Simulation summary

r2SCAN gives Au4Ga in No. 11 a volume of 17.4 Å³ per atom.
r2SCAN+rVV10 gives Se6Ta2V in No. 12 (spin-restricted) a volume of 22.0 Å³ per atom.
r2SCAN gives Ba2O5Y2 in No. 55 a volume of 17.9 Å³ per atom.
r2SCAN predicts that Ba4IrO16Sn11 in No. 1 has a volume of 19.5 Å³ per atom.